DFT results

Calculations on the band of the skeletal bend at C bonded to two C and N (mixed with the Hf-N stretch of NH bonded to C and Hf; skeletal bend at Hf bonded to N and six O; the 4th highest in wavenumber of 4 such; one mode per cell) at the reacting site after the step OH* + aniline → NHPh* + H2O on hydroxylated monoclinic HfO2(-111), with 2.3 terminal OH and 2.3 bridging OH per nm² (1.3 nm² cell) with DFT (PBEsol) (remark: such values missed their lab check in r2SCAN+rVV10; the product may have lower forms; less sure, as it couples to atoms that were held) yield a vibrational frequency in the harmonic approximation of 331 cm-1.